Calculations on a Zn atom (bonded to 5 O at 1.92 to 2.28 Å) in amorphous indium gallium zinc oxide with an atomic ratio of In:Ga:Zn = 4:1:1 (non-defective cell, melt-quench realization 4) with DFT (r2SCAN) (remark: such values missed their lab check; a learned potential made the glass) yield a quadrupole coupling C_Q of ⁶⁷Zn of -25.5 MHz and a field-gradient asymmetry η of 0.82.